| compound | space group | method | single-crystal elastic constant C44 [GPa] |
|---|---|---|---|
| tungsten aluminum nitride W2AlN | P6_3/mmc | PET-MAD-S 1.6 (machine-learned potential) | 145.4 |